Simulation summary

PBEsol on rescaled r2SCAN geometries gives P trapped at a vacancy of Al in TiAl (P4/mmm) (remark: not checked against measurements; run without spin, though r2SCAN would give the crystal moments) a base-10 logarithm of the number of vacancies per host atom needed to bind half of the phosphorus atoms at 100 °C of -59.5, a base-10 logarithm of the number of vacancies per host atom needed to bind half of the phosphorus atoms at 400 °C of -33.6 and a base-10 logarithm of the number of vacancies per host atom needed to bind half of the phosphorus atoms at 800 °C of -21.6. PBEsol on rescaled r2SCAN geometries predicts that the bound P–vacancy pair, with the vacancy on the Ni site, in nickel monoaluminide (NiAl) (#221) (remark: not checked against measurements) has a base-10 logarithm of the number of vacancies per host atom needed to bind half of the phosphorus atoms at 100 °C of -40.8, a base-10 logarithm of the number of vacancies per host atom needed to bind half of the phosphorus atoms at 400 °C of -22.4 and a base-10 logarithm of the number of vacancies per host atom needed to bind half of the phosphorus atoms at 800 °C of -13.9. r2SCAN+rVV10 on rescaled r2SCAN geometries gives the bound P–vacancy pair, with the vacancy on the Al site, in ruthenium aluminide (RuAl) (#221) (remark: not checked against measurements; the lone vacancy reconstructs, with one Ru atom moved from its own site to a site of Al) a base-10 logarithm of the number of vacancies per host atom needed to bind half of the phosphorus atoms at 100 °C of -95.2, a base-10 logarithm of the number of vacancies per host atom needed to bind half of the phosphorus atoms at 400 °C of -52.7 and a base-10 logarithm of the number of vacancies per host atom needed to bind half of the phosphorus atoms at 800 °C of -33.0. RPBE on rescaled r2SCAN geometries predicts that P trapped at a vacancy of Al in IrAl (Pm-3m) (remark: not checked against measurements; the real crystal is probably full of vacancies, unlike this ideal one; the small cell strains the interstitial, raising its energy) has a base-10 logarithm of the number of vacancies per host atom needed to bind half of the phosphorus atoms at 100 °C of -54.8, a base-10 logarithm of the number of vacancies per host atom needed to bind half of the phosphorus atoms at 400 °C of -30.6 and a base-10 logarithm of the number of vacancies per host atom needed to bind half of the phosphorus atoms at 800 °C of -19.4.